First-principles data

amorphous InGaZnO₄, In atom (with a share of the trapped electrons; neighbours O at 2.14, 2.17, 2.19, 2.21 and 2.24 Å; nearest metal Ga at 2.74 Å; 4.63 Å from the defect) at interstitial H (charge -1; as a hydroxyl; nearest metals Ga at 2.5 Å, Ga at 2.7 Å, In at 2.8 Å, Ga at 3.2 Å and Zn at 3.2 Å) by LAK ΔSCF on r2SCAN geometries (remark: not checked against measurements; a learned potential made the glass; it may ionize in a larger cell; metals trap two of the electrons, and in HSE06 such forms are almost never as stable as charge +1; includes a lasting rearrangement of the glass; without the cell's charged background, about 0.2 eV higher per unit of positive charge) => In 3d chemical shift in binding energy, referenced to the average of all In sites in the defect-free film -0.61 eV